Compound, Space group, Case, Theory, Result
NbRuCo₄, F4̄3m, -, PBEsol+DMFT, largest lasting moment of a d shell in the paramagnet 0.523 μB; largest instantaneous moment of a d shell 1.742 μB
ordered Ga₀.₈Al₀.₂Sb, F222, "Se_{Sb} center (site 3 of 3), sublattice concentration 1/15", r²SCAN+SOC, density of states within about 0.4 eV of the Fermi level 0.364 states/eV per atom
InNbO₄, P2/c, "Tl_{In} center, sublattice concentration 1/4", DFT (PBEsol), substitution energy 2.50 eV
AuAgSn₂, P2₁/m, "(001) slab, 21.1 Å thick film", DFT (r2SCAN), surface energy 0.46 J/m²
NiCuAl₃, R3m, "(112̄0) slab, 6.9 Å thick film", DFT (r2SCAN), surface energy 1.44 J/m²
YPt₃P, I4mm, -, PET-OMAD-S (machine-learned potential), elastic constant C44 56.32 GPa; Poisson's ratio (Hill average) 0.353; longitudinal speed of sound in a polycrystal 4.316 km/s; transverse speed of sound in a polycrystal 2.056 km/s; elastic Debye temperature 267.5 K
Ca₂CrN₃, P1̄, "(100) slab, 14.1 Å thick film", HISS, calculated smallest direct gap 2.623 eV
YRu₂GeC, Cmcm, "Cᵢ⁰ center, 30-atom supercell", AM05, density of states within about 0.4 eV of the Fermi level 0.499 states/eV per atom